{"compound": "RuCl4(a) → RuCl3(a) + Cl(a) on the Ru(0001) surface with a preadsorbed boron density of 23.6 atoms/nm²", "system": "cell cross-section 1.02 nm^2", "method": "harmonic transition-state theory on rev-vdW-DF2", "remark": "this method missed its lab check on clean surfaces' barriers; the layer has a lower arrangement that the search missed; the barrier may be far too high, as the path may not begin at the reactant's lowest pose; the layer rearranges into a higher form than its reference, and a lower one may exist; the search may have missed a lower arrangement of the layer; may be too fast, as any rise to the separated fragments isn't counted", "log10 of the probability of reaction per surface impingement from the gas at 300 °C": 0.0}